| crystal | case | functional | remark | apparent barrier (transition state vs. separated reactants) [eV] | ΔE‡ (from the adsorbed state) [eV] |
|---|---|---|---|---|---|
| amorphous HfO2 with 6.7 OH per nm² | reaction [C5H7O2]* + HfCpCl3 → Cl* + [C5H7O2]Hf(C5H5)Cl2* (HfCpCl3 = trichloro(cyclopentadienyl)hafnium) at a full inhibitor layer of acetylacetone (enol) (bound by Hacac + OH* → C5H7O2* + H2O; 3.3 per nm²), less one molecule per cell,, 1.19 nm² cell | ωB97M-V//r2SCAN+rVV10 | not checked against measurements; a higher saddle may lie on the way; an unconfirmed saddle; one patch of a glass that a learned potential made | 0.34 | 0.93 |